First-principles data

galena (lead monosulfide) (Fm-3m, No. 225), B at an interstitial site, chemical potentials referenced to the elemental phases / r2SCAN+rVV10 with HSE06 band edges (remark: a lower state may be missing; not checked against measurements) / formation energy (E_F = E_g/2): 1.93 eV / favored charge state for the Fermi level at the gap center: 3 e
wurtzite beryllium monoxide, Cd replacing Be, chemical potentials referenced to the elemental phases / r2SCAN with HSE06 band edges (remark: not converged with the cell's size; not checked against measurements) / formation energy (E_F = E_g/2): 6.63 eV / favored charge state for the Fermi level at the gap center: 0.00 e
ordered Mg0.75Cd0.25Te (P-43m, No. 215), Zn replacing Cd, chemically ordered alloy, elemental reservoirs (Δμ_i = 0 for all species) / r2SCAN+rVV10 with HSE06 band edges (remark: not checked against measurements) / formation energy (E_F = E_g/2): 0.08 eV / favored charge state for the Fermi level at the gap center: 0.00 e
ordered In0.5Al0.5P (P-4m2, No. 115), S replacing P, chemical potentials referenced to the elemental phases / HSE06 hybrid DFT (remark: not checked against measurements) / formation energy (E_F = E_g/2): -0.43 eV / favored charge state for the Fermi level at the gap center: 1 e / energy of formation for net charge +1 with the electron chemical potential at the VBM: -1.56 eV / energy of formation for net charge -1 with the electron chemical potential at the VBM: 2.78 eV
ZnTe (F-43m), Rh on Zn's site, with the pure elements as reservoirs / HSE06 hybrid DFT (remark: a hybrid suits this metal reservoir poorly; not checked against measurements) / formation energy (E_F = E_g/2): 1.56 eV / favored charge state for the Fermi level at the gap center: -1 e / energy of formation for net charge +1 with the electron chemical potential at the VBM: 1.49 eV / energy of formation for net charge 0 with the electron chemical potential at the VBM: 1.58 eV / energy of formation for net charge -1 with the electron chemical potential at the VBM: 2.72 eV
zinc-blende cadmium(II) telluride (F-43m, No. 216), H at an interstitial site, chemical potentials referenced to the elemental phases / rev-vdW-DF2 with HSE06 band edges (remark: not checked against measurements) / formation energy (E_F = E_g/2): 1.09 eV / favored charge state for the Fermi level at the gap center: 1 e
ordered Mg0.125Zn0.875Se (F-43m, No. 216), Si at an interstitial site, chemically ordered alloy, elemental reservoirs (Δμ_i = 0 for all species) / rev-vdW-DF2 with HSE06 band edges (remark: a lower state may be missing; not checked against measurements) / formation energy (E_F = E_g/2): 3.25 eV / favored charge state for the Fermi level at the gap center: 2 e
ZrSiO4 (I41/amd), Cd on Zr's site, with the pure elements as reservoirs / HSE06 hybrid DFT (remark: a hybrid suits this metal reservoir poorly; not checked against measurements) / formation energy (E_F = E_g/2): 8.49 eV / favored charge state for the Fermi level at the gap center: -2 e / energy of formation for net charge 0 with the electron chemical potential at the VBM: 12.93 eV / energy of formation for net charge -2 with the electron chemical potential at the VBM: 14.95 eV